First-principles data

crystal; space group; case; method; result
K2ZnSiO4; Pca21; -; r2SCAN; volume 14.3 Å³/atom
SbAs3Te6; P2_1/m; (102) surface plane; r2SCAN+rVV10; surface energy 0.28 J/m2
AgPd3S4; Pm-3n; -; HSE06; computed band gap 0.00 eV
SiBr2Cl2; C2/c; (100) surface plane; r2SCAN+rVV10; surface energy 0.08 J/m2